Simulation summary

compound	symmetry	method	Tc (anisotropic Eliashberg, r2SCAN) [K]
BMo	I4_1/amd	anisotropic Eliashberg theory in r²SCAN	0.7
AlC2Pa2	I4/mmm	anisotropic Eliashberg theory in r²SCAN	0.0
Ni2RhIn3	Cmmm	anisotropic Eliashberg theory in r²SCAN	0.0
Co2NiS4	Fd-3m	anisotropic Eliashberg theory in r²SCAN	0.1